Simulation summary

When an amorphous Ti0.50Si0.50 contact on Si (sample 14) with B in place of the Si atom at site 2 in the film (adjacent to 4 Ti and 2 Si) is calculated with PET-MAD (a learned potential, unrelaxed), the segregation energy relative to the bulk is -0.746 eV.

When wide sample 3 of an amorphous Ti0.50(Si,Ge)0.50 contact to Si0.5Ge0.5 with S inserted in a void within the film (site 1, next to 1 Ti, 3 Ge and 3 Si) is calculated with r2SCAN meta-GGA, the dopant-induced volume change ΔV is 10.2 Å^3, the remaining energy difference once the dopant is removed is 0.63 eV and the absolute residual volume change after dopant removal is 2.7 Å^3.